At the r2SCAN meta-GGA level, YHfNi10 in Pmmm shows a density of states at the Fermi energy of 0.71 per eV per atom.

At the r²SCAN+U level, Co4AmO8 (cobalt americium oxide) in C2/m shows a density of states at the Fermi energy of 0.33 per eV per atom.

According to r2SCAN meta-GGA, Mg2Zr2Zn15 in R-3m has a density of states at the Fermi energy of 0.22 per eV per atom.

According to r2SCAN meta-GGA, Ca2AgIn5 in Cmcm has a density of states at the Fermi energy of 0.36 per eV per atom.

According to r2SCAN meta-GGA, Ta4Nb3Re in P4/mmm has a density of states at the Fermi energy of 0.98 per eV per atom.

At the r2SCAN meta-GGA level, Ca2PdAg in P21/m shows a density of states at the Fermi energy of 0.41 per eV per atom.

According to r2SCAN meta-GGA, lanthanum monogermanide in Cmcm has a density of states at the Fermi energy of 0.63 per eV per atom.

According to r2SCAN meta-GGA, Pd3Sn2Sb (palladium tin antimonide) in Cmcm has a density of states at the Fermi energy of 0.47 per eV per atom.

According to r2SCAN meta-GGA, intermetallic Zr2Ga2Al in Fdd2 has a density of states at the Fermi energy of 0.52 per eV per atom.

At the r²SCAN+rVV10 level, intermetallic AgAuBi6 in R-3 shows a density of states at the Fermi energy of 0.51 per eV per atom.

According to r2SCAN meta-GGA, Zr2PtZn16 in R3m has a density of states at the Fermi energy of 0.29 per eV per atom.

According to r2SCAN meta-GGA, intermetallic Ti4WZn3 in P4/mmm has a density of states at the Fermi energy of 0.58 per eV per atom.

According to r2SCAN meta-GGA, Ca4YZn5 in P4/mmm has a density of states at the Fermi energy of 0.63 per eV per atom.

At the r2SCAN meta-GGA level, intermetallic Zr3Cu2Al4 in C2/m shows a density of states at the Fermi energy of 0.45 per eV per atom.

At the r2SCAN meta-GGA level, intermetallic Ba3In2Ga4 in P3m1 shows a density of states at the Fermi energy of 0.39 per eV per atom.

At the r2SCAN meta-GGA level, Rb4IrO6 (rubidium iridium oxide) in R-3c shows a density of states at the Fermi energy of 0.26 per eV per atom.

At the r2SCAN meta-GGA level, Ni3ZnB2 in C2/m shows a density of states at the Fermi energy of 0.31 per eV per atom.

According to r²SCAN+rVV10, NiVTe2 in Cmce has a density of states at the Fermi energy of 0.27 per eV per atom.

At the r2SCAN meta-GGA level, In8Sn2Bi in C2/m shows a density of states at the Fermi energy of 0.47 per eV per atom.

According to r2SCAN meta-GGA, intermetallic La4NiZn3 in P4/mmm has a density of states at the Fermi energy of 0.86 per eV per atom.

According to r2SCAN meta-GGA, Ba2PdIn7 in P-4m2 has a density of states at the Fermi energy of 0.45 per eV per atom.

According to r²SCAN+rVV10, K3La2ThS6 (potassium lanthanum thorium sulfide) in C2/m has a density of states at the Fermi energy of 0.40 per eV per atom.

According to r2SCAN meta-GGA, intermetallic La5Co2Pt in I4/mcm has a density of states at the Fermi energy of 0.79 per eV per atom.

At the r2SCAN meta-GGA level, intermetallic BaZn2Al2 in I4/mmm shows a density of states at the Fermi energy of 0.39 per eV per atom.

According to r2SCAN meta-GGA, intermetallic TaNb2Sn in P4/mmm has a density of states at the Fermi energy of 0.69 per eV per atom.

At the r2SCAN meta-GGA level, intermetallic Mg3NiIn in C2/m shows a density of states at the Fermi energy of 0.34 per eV per atom.

According to r2SCAN meta-GGA, intermetallic Mg2NbRh3 in P4/mmm has a density of states at the Fermi energy of 0.33 per eV per atom.

According to r2SCAN meta-GGA, Mg3Ag2Zn2P4 (magnesium silver zinc phosphide) in P-3m1 has a density of states at the Fermi energy of 0.090 per eV per atom.

According to r2SCAN meta-GGA, Ta2Ni9Ga in P4/mmm has a density of states at the Fermi energy of 0.56 per eV per atom.

According to r2SCAN meta-GGA, intermetallic WFeIr2 in Pmmm has a density of states at the Fermi energy of 0.58 per eV per atom.

According to r2SCAN meta-GGA, YZrP in I4/mmm has a density of states at the Fermi energy of 0.68 per eV per atom.

At the r2SCAN meta-GGA level, VMnAs2 in Pnnm shows a density of states at the Fermi energy of 0.44 per eV per atom.